| compound | case | functional | remark | ΔG of the product complex vs. separated reactants (25 °C) [kJ/mol] |
|---|---|---|---|---|
| Si(NH2)2(OH)-NHSiH3 + H3PO4 reaction in water (Si–N bond breaking, silicon nitride cluster model) | 1 further explicit water, etchant at 1 mol/L, associative path | ωB97M-V/C-PCM//B3LYP-D4 | this method missed its lab check | -39.6 |